Calculated properties

1. TiSi2 (Fddd), Cl migration by the interstitial mechanism, at rest Cl takes a site of Si and pushes that atom out, with a the shortest axis and c the longest: PBEsol on rescaled r2SCAN geometries (remark: not checked against measurements; by separate channels that join only at a higher energy) migration energy Em within the (010) plane excluding ZPE 0.99 eV, diffusion barrier in the (010) plane with r2SCAN zero-point correction 0.99 eV